DFT results

[r2SCAN+rVV10 shifted to the HSE06 gap] Rb₂YPuSe₄ (space group P2/m): 589 nm index of refraction with vibration direction nearly normal to (001) = 2.22, refractive index at 589 nm in a direction 4° from the a axis = 2.48, real part of the refractive index for E ∥ b at 589 nm = 2.50